DFT results

| crystal | method | remark | result |
|---|---|---|---|
| a single Ga adatom on monolayer h-BN | r²SCAN+rVV10 | this method missed its lab check on barriers; the search for paths was incomplete | lowest-barrier direction's hop activation energy 0.020 eV |
| Sb_1 on Ta(100) | r²SCAN+rVV10 | this method missed its lab check on barriers | lowest-barrier direction's hop activation energy 2.051 eV |
| isolated Co_ad on Ir(111) with a 1/4 ML Cl adlayer | r²SCAN+rVV10 | not checked against measurements; it has partly or wholly broken a bond of the surface; the slab's magnetism may be an artefact; the added element's arrangement is assumed | lowest-barrier direction's hop activation energy 0.309 eV |
| one adsorbed Si atom on the bare (110) surface of RuAl | r²SCAN+rVV10 | this method missed its lab check on barriers; the program warned about an electronic state; the slab's magnetism may be an artefact | lowest-barrier direction's hop activation energy 1.369 eV |
| Pd_1 on Zn(0001) | r²SCAN+rVV10 | this method missed its lab check on barriers | lowest-barrier direction's hop activation energy 0.062 eV |
| single adatom of Mn on a one-layer-thick MoSe2 sheet | rev-vdW-DF2 | the same calculation in r2SCAN+rVV10 missed its lab check on barriers; a closer site of lower spin may have been missed | lowest-barrier direction's hop activation energy 0.182 eV |
| isolated Ag_ad on Cu(110) (biaxial tension, ε = 1.5%) | PBEsol | not checked against measurements | lowest-barrier direction's hop activation energy 0.287 eV; second-lowest directional hopping barrier for surface diffusion 1.075 eV; E_exch, barrier for swapping with a top-layer atom 0.484 eV |
| one Re atom adsorbed on bare β-Mo2N-type tetragonal W2N(001) | r²SCAN+rVV10 | this method missed its lab check on barriers; the adatom is only metastable, as it can enter the surface; the adatom is metastable, as it's lower once it enters or rearranges the surface; functionals disagree on its spin; the slab's magnetism may be an artefact; the surface is metastable, as it has a lower form | lowest-barrier direction's hop activation energy 1.322 eV |